formula & symmetry & theory & ΔHf [eV per atom] \\
\hline
scandium nickel silicide (Sc3Ni2Si4) & Pnma & r²SCAN & -0.86 \\